compound, system, method, remark, IR band intensity per simulation cell (electric field along the surface normal) [km/mol]
α-cristobalite SiO2(101) with 4.9 single silanols per nm², "band of the umbrella of CH3 bonded to O (2 modes per cell) at the reacting site after the step O-Hf(OMe)3* + H2O → O-Hf(OH)(OMe)2* + MeOH (earlier: Hf(OMe)4 monomer binds at O-H and loses OMe as MeOH), 1.6 nm² cell", PBEsol, not checked against measurements; the product may have lower forms, 0.5